First-principles data

EAM (force field) run on Fe3Co3PdNi5 (space group Pmm2) finished: Hill shear modulus = 56.86 GPa, Hill-averaged Young's modulus = 152.1 GPa, Poisson's ratio νH in the Hill approximation = 0.338, polycrystalline longitudinal sound velocity = 5.096 km/s, S-wave velocity of the polycrystalline material = 2.523 km/s, ΘD (elastic) = 373.2 K
PBEsol run on Ti3Ru2Cu (space group P4/mmm) finished: volume per atom = 14.1 Å³ per atom
r2SCAN run on CaCrH6 (space group R-3) finished: volume per atom = 8.5 Å³ per atom
PBEsol run on CaV2O6 (space group C2/m) finished: volume per atom = 14.5 Å³ per atom